{"formula": "BiVO2F6", "sg": "Amm2, #38", "xc": "r2SCAN+rVV10", "heat of formation [eV atom⁻¹]": -2.28}